Calculated properties

r²SCAN ΔSCF predicts that a Ga atom (with a share of the trapped electrons; neighbours O at 1.86, 1.88 and 2.13 Å; nearest metal Ga at 2.58 Å; 1.56 Å from the defect) at an O vacancy holding one H (charge -1; as H on metal; the missing O was bonded to 1 In and 2 Ga; nearest metals Ga at 1.6 Å, Ga at 1.6 Å, In at 2.3 Å, In at 3.4 Å and Ga at 3.6 Å) in indium gallium oxide (amorphous, 1 In per 1 Ga) (remark: not checked against measurements; a learned potential made the glass; metals trap two of the electrons, and in HSE06 such forms are almost never as stable as charge +1; without the cell's charged background, about 0.2 eV higher per unit of positive charge) has a gallium 2p core-level binding energy minus its mean value in the film without defects of -0.26 eV.